{"compound": "dimer-reconstructed Si(100)-(2×1) surface with each dimer atom capped by one H", "system": "etch step (*Ge)2(*GeH)SiF + HF(g) → (*Ge)2SiF2 + *GeH2 (HF breaking the Si-Ge dimer bond; Ge in place of three of the site's Si neighbours), 1.18 nm² cell", "method": "rev-vdW-DF2//r²SCAN+rVV10", "remark": "not checked against measurements", "adsorption energy before reaction (negative if bound) [eV]": -0.27, "reaction energy (from the separated reactants to the product) [eV]": -1.28}
{"compound": "a-SiO2 with 4.1 surface OH sites per nm²", "system": "etch step (*O)3SiF + ClF3(g) → (*O)2SiF2 + *OClF2 (ClF3 breaking the Si-O back bond), at the Si that starts bonded to F at 1.59, O at 1.60, O at 1.61 and O at 1.63 Å, whose 1.63 Å bond breaks, 1.45 nm² cell", "method": "HSE06-D3(BJ)//r²SCAN+rVV10 with a ωB97M-V cluster correction", "remark": "not checked against measurements; one patch of a glass that a learned potential made; one site of one small amorphous model; the reference surface relaxed to a lower form; the surface is metastable, as it has a lower form", "adsorption energy before reaction (negative if bound) [eV]": -0.57, "reaction energy (from the separated reactants to the product) [eV]": -1.16}